Calculated properties

According to transition-state theory with Eckart tunneling on PW6B95-D3(BJ)//ωB97X-D3(BJ), gas-phase CH₃CH₂I activation by RhCl(PF₃)₂ through oxidative addition to yield Rh(C₂H₅)ClI(PF₃)₂ (remark: the same calculation in ωB97M-V missed its lab check on rates; may be far slower at low pressure; backside and radical paths weren't searched) has a log10 k at 100 °C (high-pressure limit, k in cm³ molecule⁻¹ s⁻¹) of -15.1, a log10 k at 200 °C (high-pressure limit, k in cm³ molecule⁻¹ s⁻¹) of -15.2, a log10 k at 300 °C (high-pressure limit, k in cm³ molecule⁻¹ s⁻¹) of -15.2 and a log10 k at 400 °C (high-pressure limit, k in cm³ molecule⁻¹ s⁻¹) of -15.2.
According to LAK on r²SCAN geometries, a Ga atom (bonded to 4 O; 3.43 Å from the defect) at an O vacancy (charge +2; the missing O was bonded to 2 Ga and 1 Zn; nearest metals Ga at 2.3 Å, Zn at 2.7 Å, Ga at 3.2 Å, Ga at 3.4 Å and Zn at 3.5 Å) in a-In–Ga–Zn–O with cation ratio In:Ga:Zn = 1:3:2 (remark: such values missed their lab check; a learned potential made the glass; the sign means little, as η is near 1) has a ⁷¹Ga quadrupolar coupling constant C_Q of -9.2 MHz.
At the transition-state theory on r²SCAN+rVV10 level, bis(ethylcyclopentadienyl)ruthenium adsorbed on a full inhibitor layer of HCOOH (bound by HCOOH → CHO2* + ½ H2; 6.7 per nm²) on clean copper (111) surface (1.48 nm² surface unit cell, gas-phase pressure of 10 Pa) (remark: not checked against measurements; with estimated vibrations) shows a log10(θ) at adsorption-desorption equilibrium for the intact molecule, 250 °C, reactions ignored of -5.7.
According to scalar-relativistic r²SCAN, an isolated pair of neutral Cu atoms (lowest electronic state found, the interaction energy over the bare nuclei's repulsion) (remark: not checked against measurements) has a screening function at an interatomic distance of 1.2 Å of 0.00316, a screening function at an interatomic distance of 1.3 Å of 0.00202, a screening function at an interatomic distance of 1.4 Å of 0.00123, a screening function at an interatomic distance of 1.5 Å of 0.000684, a screening function at an interatomic distance of 1.6 Å of 0.000304 and a screening function at an interatomic distance of 1.8 Å of -0.000138.
According to transition-state theory on ωB97M(2)//PBE0-D3(BJ), the gas-phase reaction MoO2(Me-amd)2 + NH3 → MoO2(NH2)(Me-amd) + HMe-amd (Me-amd: N,N'-dimethylacetamidinato) (remark: not checked against measurements; the saddle lies below the separated products; the barrier from the reactants' complex may be much higher) has a common logarithm of the pseudo-unimolecular rate constant in s⁻¹ at 200 °C with the co-reactant at 100 Pa of -2.0, a common logarithm of the pseudo-unimolecular rate constant in s⁻¹ at 300 °C with the co-reactant at 100 Pa of -1.5 and a common logarithm of the pseudo-unimolecular rate constant in s⁻¹ at 400 °C with the co-reactant at 100 Pa of -1.1.
According to RPBE//rev-vdW-DF2, Ti(NH₂)I₃* → TiI₃* + NH₂* on N/Ti-terminated TiN(100) has a forward barrier E_a,fwd, referenced to the adsorbed reactant of 1.54 eV.
At the r²SCAN with spin–orbit coupling + Boltzmann transport with a constant mean free path level, BaZn₅ (No. 63) (r2SCAN-relaxed structure, c < b < a) (remark: the same calculation in r2SCAN missed its lab check) shows a low-field Hall coefficient R_0 for H ∥ a at T = 295 K of 7.77 ×10⁻¹⁰ m³/C, an ordinary low-field Hall coefficient R_H for B ∥ b at 295 K (negative for electrons) of 5.61 ×10⁻¹⁰ m³/C, a low-field ordinary Hall coefficient R_H at 295 K for B ∥ c of -0.267 ×10⁻¹⁰ m³/C and a directional mean of the ordinary Hall coefficient for ω_cτ ≪ 1 at 295 K (R_H < 0 for electrons) of 4.37 ×10⁻¹⁰ m³/C.
According to r²SCAN+rVV10, Gd-Nb co-doped m-Hf₀.₅Zr₀.₅O₂ (P21/c), 12.5 cat% Gd and 12.5 cat% Nb (fully relaxed Hf₁₂Zr₁₂Gd₄Nb₄O₆₄ supercell, one special quasi-random structure) (remark: not checked against measurements) has a mean electronic dielectric constant of 4.91.
According to RPBE ΔSCF on r²SCAN+rVV10 geometries, a surface Ru atom (bonded to 9 Ru, and to W of the adsorbate; level with the adsorbate-free surface's top heavy atom) beside reacted W(NtBu)2(NMe2)2 (split into C10H24N3W (on Ru) and C2H6N (on Ru)) on adsorbate-free Ru(0001) (adsorbate coverage of 0.63 per nm²) (remark: its lab check passed, but had no case like this; other products may be lower) has a Ru 3d5/2 core-electron binding energy (CEBE) from E_F on a scale anchored to one measured line of 279.67 eV and a ΔBE(Ru 3d5/2) vs. the substrate peak of -0.33 eV.
According to HSE, N-doped amorphous Ga-Zn-O (one N_O, Ga:Zn = 1:5) (at the oxygen site with four zinc nearest neighbours at 1.93, 1.95, 1.95 and 2.02 Å prior to defect formation) (remark: a learned potential made the glass; not checked against measurements, and a related check on crystals missed; a single hole may be bound too weakly; one site in one model) has an effective correlation energy U_eff of 0.34 eV.
At the HSE level, hexagonal wurtzite Al₀.₇₅Sc₀.₂₅N with 4.17% anion-site P doping (stress-free, Al₃₆Sc₁₂P₂N₄₆ SQS supercell, one configuration, monodomain) (remark: the same calculation in r2SCAN+rVV10 missed its lab check) shows a piezoelectric strain constant d33 of 11.8 pm/V, a piezoelectric strain constant d31 of -4.4 pm/V, a piezoelectric strain constant d15 of -2.4 pm/V and a d33,f with in-plane substrate clamping, along c of 7.82 pm/V.
According to detailed balance with unit sticking on RPBE//rev-vdW-DF2, Mo(CH2CHCH2)Cp(CO)2 adsorbed on Mo(110) (remark: the same calculation in rev-vdW-DF2 missed its lab check on binding energies) has a log10 of the rate constant for desorption in s⁻¹ at 200 °C of -5.5, a log10 of the rate constant for desorption in s⁻¹ at 300 °C of -1.0 and a log10 of the rate constant for desorption in s⁻¹ at 400 °C of 2.2.
At the transition-state theory on rev-vdW-DF2 on r²SCAN+rVV10 geometries level, one NH3 molecule in Si₄O₅N₂ glass (remark: not checked against measurements; a learned potential made the glass; may hold only below about 10^-3 Pa; uncertain by an order of magnitude or more; a real film may be far more permeable; in some cells a lower path may be missing, or one of the path's saddles is unconfirmed, so the barrier may be too low) shows a log10 permeability in mol/(m s Pa) at 25 °C (dilute-gas limit, median of 5 cells) of -33.9.
At the LAK on r²SCAN geometries level, an O atom (bonded to 2 In and 2 Zn at 1.94 to 2.34 Å) in non-crystalline In-Zn oxide of metal composition In:Zn = 1:1 (pristine structure from quench run 3) (remark: such values missed their lab check; a learned potential made the glass) shows a ¹⁷O NMR quadrupolar coupling parameter C_Q of -1.61 MHz.
At the DFT-LDA level, Ca-doped m-HfO₂ (P21/c), 6.25 cat% Ca, with 3.12% compensating O vacancies (fully relaxed Hf₃₀Ca₂O₆₂ supercell, one special quasi-random structure) (remark: not checked against measurements) shows an energy difference from the polar Pca2_1 phase, E − E(Pca2_1) of -31.8 meV per formula unit.
At the r²SCAN+rVV10 level, the reaction H2O(g) → O(surface) + H2(g) on diamond (100) surface, initially bare with (2×1) symmetric dimers, with 4.0 × 10¹⁴ O atoms/cm² adsorbed (periodic surface cell, 1.01 nm² in area) (remark: this method missed its lab check on metals; a rebuilt layer, which a real surface needn't reach; its electronic state is in doubt; r2SCAN+rVV10's magnetism here may be an artefact) shows a ΔE_r averaged over coverage from 0 to this value of -0.43 eV.
At the PBEsol on HSE06 geometries level, interstitial H next to interstitial O in β-Si3N4 (P63/m) (charge 0, spin 1/2, about C1 symmetry, nucleus: Si with 4 N at 1.71 to 1.75 Å, 2.94 Å from the atom with the most spin) (remark: this charge is never the stable one) shows a spin density integrated over the atom's Voronoi cell of 0.005 electrons.
According to HSE, wurtzite GaN co-doped with Mg (8.33% of cation sites) and Ge (8.33% of cation sites) (fully relaxed Ga₄₀Mg₄Ge₄N₄₈ supercell, one special quasi-random structure) (remark: not checked against measurements) has a k_t^2 of 1.8 %.
According to r²SCAN-D4//ωB97X-D3(BJ), the gas-phase dissociation MoEtCl4 → MoCl4 + C2H5 (remark: not checked against measurements) has a dissociation energy at 0 K of 0.88 eV.
At the HISS level, interstitial H in amorphous In-Ga-Zn oxide (In:Ga:Zn = 3:1:2) (mean over sites) (remark: a learned potential made the glass; not checked against measurements; some of its traps are shallow in r2SCAN, and may ionise in a larger cell) shows a (+/-) charge transition level below the CBM of -0.61 eV and a (+1/-1) charge transition level below the conduction band minimum, after any downhill hop in each charge state of -0.62 eV.
According to scalar-relativistic r²SCAN, a free pair of neutral phosphorus and gallium atoms (different orbitals for different spins, lowest state found) has a S² expectation value at an internuclear distance of 0.5 Å of 0.00, a S² expectation value at an internuclear distance of 0.6 Å of 0.00, a S² expectation value at an internuclear distance of 0.7 Å of 0.00, a S² expectation value at an internuclear distance of 0.8 Å of 0.00, a S² expectation value at an internuclear distance of 0.9 Å of 0.00 and a S² expectation value at an internuclear distance of 1 Å of 0.00.
At the TASK level, interstitial H near the interface of Al2O3 on As-terminated In0.5Ga0.5As(001) (in In₀.₅Ga₀.₅As, 1.6 Å from interface 2 (lower As-terminated In₀.₅Ga₀.₅As(001) face/Al₂O₃), bonded to 1 As for q = +1 and 1 As for q = -1) (remark: one site in one model; a metastable level in HSE06; its depth differs with its charge; the same calculation in HSE06 missed its lab check) shows an energy of the 0/-1 transition level relative to the valence-band edge of In₀.₅Ga₀.₅As of 0.24 eV.
At the r²SCAN level, NiAl(110) in the CsCl structure with 4.3 × 10^14 O atoms/cm², deposited at random and then annealed (mean over 2 configurations, 93 Å² surface unit cell) shows a mean Al–O bond distance across the interface between added atoms and substrate of 1.81 Å and a mean Ni–O bond distance across the interface between added atoms and substrate of 1.98 Å.
According to optB88-vdW//rev-vdW-DF2, SiH₂Cl₂(ads) → SiHCl₂(ads) + H(ads) on TiSi₂(111) (C54 phase, Si termination, Cl precoverage 10.3 nm⁻²) (slab area 1.36 × 10⁻¹⁴ cm² per cell) (remark: the same calculation in rev-vdW-DF2 missed its lab check on clean surfaces' barriers; the surface itself rearranges; the layer rearranges into a lower form than its reference; an adsorbed state may be short-lived; the layer has a lower arrangement that the search missed; counts from the reactant's rearranged layer; the top may be too high, as its layer is in a higher form than the reactant's; may include a further rebuilding of the surface) has a forward barrier E_a,fwd, referenced to the adsorbed reactant of 1.57 eV.